Simulation summary

Crystal & Symmetry & Method & Incompressibility [GPa] \\
\hline
orthorhombic Al$_2$BiSbO$_8$ & Immm & MACE-MPA-0 (machine-learned potential) & 191 \\